crystal  space group  theory  ρ [g cm⁻³]  energy relative to the most stable decomposition products [meV atom⁻¹]
KNbOI4  C2, No. 5  optB86b-vdW  4.80  12